{"compound": "Zn2CdHgS3Se", "space_group": "Pm", "system": "biaxially strained by +2.4% in the (001) plane", "method": "HSE06", "computed band gap [eV]": 1.49}
{"compound": "Si5GeSn4", "space_group": "I-4m2", "system": "under 4 GPa pressure", "method": "HISS+SOC", "computed band gap [eV]": 0.95}
{"compound": "Ga3Al4Sb7", "space_group": "I-4m2", "method": "LC-ωPBE", "computed band gap [eV]": 5.47}
{"compound": "Ba2HfZrO6", "space_group": "Fm-3m", "system": "at 5 GPa", "method": "HSE06", "computed band gap [eV]": 4.98}
{"compound": "MoSiGe", "space_group": "P3212", "system": "+1.5% biaxial strain in the (0001) plane, other dimensions held", "method": "HSE06", "computed band gap [eV]": 0.50}
{"compound": "ZrSn3S3Se5", "space_group": "P3m1", "method": "rVV10", "computed band gap [eV]": 0.46}
{"compound": "Ca2BiSbO6", "space_group": "R-3", "system": "at the lattice parameters of Ba2BiSbO6", "method": "LDA", "computed band gap [eV]": 2.31}
{"compound": "VAg3Cu2", "space_group": "P4/mmm", "method": "HISS+SOC", "remark": "not the ground state; doubtful", "computed band gap [eV]": 0.00}
{"compound": "CaPbO2S", "space_group": "P4mm", "system": "at the lattice parameters of CaSnO2S", "method": "r2SCAN", "computed band gap [eV]": 0.45}
{"compound": "GeSi5", "space_group": "Imm2", "method": "rMGGAC", "computed band gap [eV]": 1.07}
{"compound": "Rb4Li4Te3Se", "space_group": "I4mm", "method": "M08-HX", "computed band gap [eV]": 4.67}
{"compound": "TiSnO4", "space_group": "I41md", "method": "HSE06", "computed band gap [eV]": 3.46}